Calculated properties

According to rev-vdW-DF2, atomic H adsorbed on Ru(0001) precovered with 5.0 H per nm² (1.59 nm² cell) has a net atoms-in-molecules (AIM) charge of the adsorbate of -0.25 e, an adsorption-induced work function shift Δφ of 0.00 eV and a maximum harmonic vibrational wavenumber of the adsorbate of 1117 1/cm. At the rev-vdW-DF2 level, the AlBr<sub>2</sub> adsorbate on Mo(111) (remark: some starts fell apart, so it may be short-lived) shows a net atoms-in-molecules (AIM) charge of the adsorbate of -0.28 e, a work-function difference between the surface with and without the adsorbate, one adsorbate per 1.2 nm² of 0.29 eV and a maximum harmonic vibrational wavenumber of the adsorbate of 292 1/cm.